{"formula": "one excess H2O in molecular or dissociated (2 OH) form in a-InGaZnO₄ with its density lowered to 5.24 g/cm³", "case": "at a site beside a void where it rests at charge 0 as two hydroxyls, with O bonded to Zn at 2.10 Å, Zn at 2.25 Å, In at 2.26 Å, and O bonded to Ga at 1.93 Å, Zn at 1.95 Å", "xc": "HSE06", "remark": "a learned potential made the glass; not checked against measurements, and a related check on crystals missed; one site in one model", "relative energy of the two-OH form (intact molecule taken as zero) [eV]": -0.03}